Computed values

Task: estimate the HSE06 on r²SCAN geometries result for an O atom (neighbours Ga at 1.85 Å (which has 3 O), In at 2.18 Å (5 O), In at 2.20 Å (6 O); 3.18 Å from the defect) at an O vacancy (charge +1; the missing O was bonded to 1 Ga and 3 Zn; nearest metals Ga at 1.8 Å, Zn at 2.1 Å, Zn at 2.9 Å, Zn at 3.1 Å and Ga at 3.3 Å) in amorphous InGaZnO4 generated with a cooling rate of 3 K/ps (remark: not checked against measurements; a learned potential made the glass; it may ionize in a larger cell; this form is never the stable one in HSE06).
Answer: isotropic ¹⁷O hyperfine coupling -39.9 MHz, principal ¹⁷O hyperfine value (smallest in size) -29.1 MHz, principal ¹⁷O hyperfine value (middle in size) -29.4 MHz and principal ¹⁷O hyperfine value (largest in size) -61.2 MHz